Computed values

crystal  system  functional  remark  result
decomposition of chemisorbed or physisorbed IrCl2 to surface-bound IrCl and Cl on Al/Ir-terminated IrAl(110)  -  harmonic transition-state theory on RPBE//rev-vdW-DF2  only an estimate, as no saddle converged  log10(k1/s⁻¹), forward step, T = 200 °C 11.4; log10(k1/s⁻¹), forward step, T = 300 °C 11.7; log10(k1/s⁻¹), forward step, T = 400 °C 11.9; log10 of the site-normalized backward rate constant in s⁻¹ at unit coverages, 300 °C 9.1
clean β-Si3N4(0001) surface  In atom (bonded to 2 C, and to N of the surface) of intact adsorbed InMe3, coverage 0.67 per nm²  r2SCAN ΔSCF on r2SCAN+rVV10 geometries  its lab check passed, but had no case like this; the surface is metastable, as it has a lower form; partly dissociated, with a bond stretched by over 18%; its calibration, in a metal, may not carry over; at best metastable, as a reacted form is lower  In 3d5/2 binding energy (referenced to the vacuum level of the adsorbate-free surface, calibrated to one measured line) 450.91 eV